DFT results

With r2SCAN+rVV10, we obtain for Y₃AlTe₆ (space group Cmc2₁) a C44 of 15.2 GPa, a C55 of 19.9 GPa and a C66 of 18.9 GPa.
Calculations on Mn₂RhCu (space group Pmm2) with r²SCAN yield an average QTAIM charge of Mn of 0.51 e, an average QTAIM charge of Rh of -0.78 e and an average QTAIM charge of Cu of -0.24 e.
Calculations on FeIrAs₄ (space group P2/m) with r²SCAN yield a main component Vzz of the EFG tensor at Fe of 6.97 ×10²¹ V/m² and an EFG asymmetry (Fe) of 0.75.
With r²SCAN, we obtain for TiCrMn2 (space group P4/mmm) an imaginary part of the interband dielectric function at 3 eV of 15 and an imaginary part of the interband dielectric function at 5 eV of 9.7.